First-principles data

- gold chromium telluride (AuCrTe2) in R-3m, rhombohedral, (10-10) surface, 6.8 Å film: HSE calculated energy gap 0.00 eV
- In4SSe2Te in Pm, monoclinic: PBEsol+D3(BJ) calculated energy gap 0.40 eV
- Sc2Co3Au4 intermetallic in Fmmm, orthorhombic: GGA-PBEsol calculated energy gap 0.00 eV
- TaTi2O6 in P-31m, (11-20) surface, 9.9 Å film: HSE12s calculated energy gap 1.83 eV
- Ag2MnCr2S6 in C2/m, (110) surface, 10.1 Å film: GGA-PBEsol calculated energy gap 0.15 eV
- Sr2BiI in R-3m: HSEsol calculated energy gap 1.48 eV
- Ti4TaFe5 in P4/mmm, (110) surface, 4.2 Å film: GGA-PBEsol calculated energy gap 0.00 eV
- Pd4Au in Immm: GGA-PBEsol calculated energy gap 0.00 eV
- IrGa2 intermetallic in P-62m, hexagonal, (10-10) surface, 18.4 Å film: r²SCAN calculated energy gap 0.00 eV
- CeCuOS in P4/nmm, (100) surface, 3.8 Å film: vdW-DF2 (remark: doubtful: the gap is so narrow that the bands may be crossed or inverted) calculated energy gap 0.05 eV
- ZrPd2Al5 intermetallic, (100)-cut slab, about 10 Å thick (on the ordered crystal's own axes), with Cd for the outermost Al: r²SCAN calculated energy gap 0.00 eV
- BaAuNiSn2 intermetallic in P4/nmm, tetragonal, (100) surface, 9.4 Å film: HISS+SOC calculated energy gap 0.00 eV